DFT results

La5AuIn4 in P4/mmm; r2SCAN meta-GGA; V_zz(Au): 5.29 ×10²¹ V/m²; η of the EFG at Au: 0.00; size of the Au NMR quadrupolar coupling C_Q: 69.9 MHz; highest Au NQR frequency: 35.0 MHz
HfGa2 in I41/amd, holes; HSE06+SOC; maximum S²σ/τ at 300 K: 1.0 ×10¹⁰ W/(m K² s); maximum S²σ/τ at 600 K: 2.2 ×10¹⁰ W/(m K² s)
ScAg2Au in Pmmn, Mössbauer signal from 197Au nuclei; r2SCAN meta-GGA; Au quadrupole splitting: -1.49 mm/s; V_zz(Au): -13.9 ×10²¹ V/m²; η of the EFG at Au: 0.28
SrLaY2Fe in P4/mmm; r2SCAN+SOC; anisotropy constant K: -0.19 MJ/m³; magnetic anisotropy energy (MAE): -0.21 meV per magnetic atom